In5AlP6 in Pmm2 by r²SCAN => cell parameter a 4.120 Å, b-axis lattice constant 12.38 Å, cell length c 5.821 Å
In7PAsSb5 in P1, substitutional Bi impurity at the Sb site (Bi_{Sb}) (site 4 of 5), 1-in-10 replacement by r²SCAN => cell parameter a 4.533 Å, b-axis lattice constant 7.857 Å, cell length c 13.59 Å, mean dopant-site bond length (CN = 4) 2.885 Å, per-atom volume change ΔV/V_0 0.595 %
Ti5CN4 in I4/mmm by r²SCAN => cell parameter a 3.004 Å, cell length c 21.27 Å, theoretical density 5.318 g/cc, mean nearest-neighbour (NN) spacing 2.118 Å, minimum distance between any two atoms 2.116 Å
MgZn5O6 in P-4m2, substitutional Ga impurity at the Zn site (Ga_{Zn}) (site 1 of 3), 1-in-20 replacement by r²SCAN => cell parameter a 3.234 Å, cell length c 13.61 Å, mean dopant-site bond length (CN = 4) 1.880 Å, per-atom volume change ΔV/V_0 0.535 %
MgHg3Zn2S6 in Cm, substitutional Cl impurity at the S site (Cl_{S}) (next to 2 Hg and 2 Zn), 1-in-18 replacement by r²SCAN => cell parameter a 15.13 Å, b-axis lattice constant 4.027 Å, cell length c 9.610 Å, mean dopant-site bond length (CN = 4) 2.775 Å, per-atom volume change ΔV/V_0 1.827 %
Ag5Cu2 in I4/mmm, substitutional Li impurity at the Ag site (Li_{Ag}) (site 3 of 3), 1-in-25 replacement by r²SCAN => cell parameter a 2.872 Å, cell length c 26.36 Å, mean dopant-site bond length (CN = 12) 2.874 Å, per-atom volume change ΔV/V_0 -0.519 %
Rb3FeO3 in C2/m, N substituting for O (5-fold site), 1 in 12 by HSE06 => cell parameter a 7.393 Å, b-axis lattice constant 11.62 Å, cell length c 6.858 Å, mean dopant-site bond length (CN = 2) 1.892 Å, per-atom volume change ΔV/V_0 0.110 %
CuZnP2O7 in C2, substitutional As impurity at the O site (As_{O}) (site 1 of 4), 1-in-28 replacement by r²SCAN => cell parameter a 7.167 Å, b-axis lattice constant 8.231 Å, cell length c 4.543 Å, mean dopant-site bond length (CN = 2) 2.283 Å, per-atom volume change ΔV/V_0 6.186 %
SrCaSi in P-62m by r²SCAN => cell parameter a 8.067 Å, cell length c 4.859 Å, theoretical density 2.834 g/cc, mean nearest-neighbour (NN) spacing 3.172 Å, average bond length from Si to its 9 closest atoms 3.285 Å
TaNi6Ga in P4/mmm, Nb substituting for Ta, 1 in 4 by r²SCAN => cell parameter a 3.599 Å, cell length c 7.112 Å, mean dopant-site bond length (CN = 12) 2.547 Å, per-atom volume change ΔV/V_0 0.043 %
Ba3Sc4O9 in R-3m, substitutional Ti impurity at the Sc site (Ti_{Sc}) (site 2 of 2), 1-in-12 replacement by HSE06 => cell parameter a 5.770 Å, cell length c 23.74 Å, mean dopant-site bond length (CN = 6) 2.065 Å, per-atom volume change ΔV/V_0 -0.602 %
Hf6VBi2 in P31m, substitutional Sn impurity at the Bi site (Sn_{Bi}), 1-in-6 replacement by r²SCAN => cell parameter a 7.785 Å, cell length c 3.760 Å, mean dopant-site bond length (CN = 9) 3.020 Å, per-atom volume change ΔV/V_0 -0.429 %
SnB4O7 in Pmn21, substitutional Ga impurity at the B site (Ga_{B}) (site 1 of 2), 1-in-16 replacement by r²SCAN => cell parameter a 11.06 Å, b-axis lattice constant 4.523 Å, cell length c 4.264 Å, mean dopant-site bond length (CN = 4) 1.801 Å, per-atom volume change ΔV/V_0 3.716 %
ZrTi4Co in P4/mmm by r²SCAN => cell parameter a 2.986 Å, cell length c 11.34 Å, theoretical density 5.612 g/cc, mean nearest-neighbour (NN) spacing 2.732 Å, minimum distance between any two atoms 2.589 Å
Sn2Ge2SSe7 in P3m1 by r²SCAN+D3(BJ) => cell parameter a 3.692 Å, cell length c 24.51 Å
Zr4V3N7 in R3m, substitutional Sc impurity at the Zr site (Sc_{Zr}) (site 2 of 4), 8.33% Sc doping by r²SCAN (remark: doubtful: the cells may differ in a second way, such as a distortion that only some of them made, so their differences needn't come from the stated change) => cell parameter a 3.132 Å, cell length c 52.29 Å, mean dopant-site bond length (CN = 6) 2.218 Å, per-atom volume change ΔV/V_0 -0.415 %
MgCo6GaC2 in Fm-3m by r²SCAN => cell parameter a 7.495 Å
cubic BaSnO3 in Pm-3m, W substituting for Ba, 1 in 7 by r²SCAN => cell parameter a 4.158 Å, per-atom volume change ΔV/V_0 1.968 %
IrCo2Ga in F-43m, substitutional Zn impurity at the Co site (Zn_{Co}) (next to 4 Co and 4 Ir), 1-in-16 replacement by PBEsol => cell parameter a 5.813 Å, mean dopant-site bond length (CN = 8) 2.548 Å, per-atom volume change ΔV/V_0 0.399 %
CuZnO2 in P3m1 by r²SCAN => cell parameter a 3.192 Å, cell length c 5.259 Å
Mg2VO4 in Fd-3m, substitutional Zr impurity at the vanadium site (Zr_{V}), 1-in-4 replacement by PBEsol => cell parameter a 8.406 Å, mean dopant-site bond length (CN = 4) 1.969 Å, per-atom volume change ΔV/V_0 2.862 %
In15PdSb16 in I-43m by r²SCAN => cell parameter a 13.03 Å
CsAlTe2 in C2 by PBEsol => cell parameter a 13.69 Å, b-axis lattice constant 8.058 Å, cell length c 6.676 Å
Na2ZnGe2Se6 in Fmmm by r²SCAN => cell parameter a 11.12 Å, b-axis lattice constant 11.12 Å, cell length c 18.85 Å